| Crystal | Space group | Functional | Plasma frequency [eV] | Rms Fermi velocity [×10⁵ m/s] | Resistivity times mean free path [×10⁻¹⁶ Ω m²] | Lowest plasma frequency [eV] | Highest plasma frequency [eV] | Resistivity times mean free path along best axis [×10⁻¹⁶ Ω m²] |
|---|---|---|---|---|---|---|---|---|
| tetragonal TaNi4Zn5 | P4/mmm, no. 123 | DFT-r2SCAN | 4.37 | 4.06 | 12.1 | 3.73 | 4.65 | 10.3 |